{"compound": "ZrAu₂Zn", "space_group": "Fm3̄m", "system": "gold-197 Mössbauer spectra", "method": "r2SCAN", "QS(Au) [mm/s]": 0.00}
{"compound": "MgPdCuAu", "space_group": "F4̄3m", "system": "gold-197 Mössbauer spectra", "method": "r2SCAN", "QS(Au) [mm/s]": 0.00}
{"compound": "BaSrPdAu", "space_group": "F4̄3m", "system": "gold-197 Mössbauer spectra", "method": "r2SCAN", "QS(Au) [mm/s]": 0.00}
{"compound": "Hf₆AuGa", "space_group": "Pm3̄", "system": "gold-197 Mössbauer spectra", "method": "r2SCAN", "QS(Au) [mm/s]": 0.00}
{"compound": "NiPdAuIn", "space_group": "F4̄3m", "system": "gold-197 Mössbauer spectra", "method": "r2SCAN", "QS(Au) [mm/s]": 0.00}
{"compound": "Pd₄AuSe₈", "space_group": "F4̄3m", "system": "gold-197 Mössbauer spectra", "method": "r2SCAN", "QS(Au) [mm/s]": 0.00}
{"compound": "TiCu₄Au", "space_group": "F4̄3m", "system": "gold-197 Mössbauer spectra", "method": "r2SCAN", "QS(Au) [mm/s]": 0.00}
{"compound": "Ba2LaAuO6", "space_group": "Fm-3m", "system": "197Au Mössbauer spectrum", "method": "r2SCAN", "QS(Au) [mm/s]": 0.00}
{"compound": "CuAgAuGa", "space_group": "F4̄3m", "system": "gold-197 Mössbauer spectra", "method": "r2SCAN", "QS(Au) [mm/s]": 0.00}
{"compound": "TiPtAuAl", "space_group": "F4̄3m", "system": "gold-197 Mössbauer spectra", "method": "r2SCAN", "QS(Au) [mm/s]": 0.00}
{"compound": "Ta₆RhAu", "space_group": "Pm3̄", "system": "gold-197 Mössbauer spectra", "method": "r2SCAN", "QS(Au) [mm/s]": 0.00}
{"compound": "Heusler Au₂ZrIn", "system": "gold-197 Mössbauer spectra", "method": "r2SCAN", "QS(Au) [mm/s]": 0.00}